First-principles data

formula, space group, case, method, result
FrCu3S2, P-3m1, -, PBEsol0, calculated lowest direct bandgap 3.520 eV
ZnLaScCd, I-4m2, on the lattice of MgLaScCd, DFT-PBEsol, softest optical mode frequency at q = 0 (negative if unstable) 75.30 cm-1